First-principles data

When Be5Se4I2 [P-4m2] is calculated with r2SCAN+rVV10, the volume is 20.7 Å³ per atom.